DFT results

Calculations on an O atom (bonded to 3 In and 1 Ga; 2.89 Å from the defect) at an O vacancy holding one H (charge +1; as H on metal; the missing O was bonded to 3 In; nearest metals In at 2.0 Å, In at 2.2 Å, In at 2.5 Å, Ga at 3.4 Å and In at 3.4 Å) in In-Ga-O in the amorphous phase (In:Ga at. ratio 1:1) with DFT (r2SCAN) (remark: not checked against measurements; a learned potential made the glass; without the cell's charged background, about 0.2 eV higher per unit of positive charge; with the core hole its sign may differ) yield an initial-state O 1s core-level binding energy shift relative to the O average in the defect-free film of 0.50 eV and an initial-state O 1s core-level shift (CLS) from the same atom's binding energy in the pristine structure of 0.11 eV.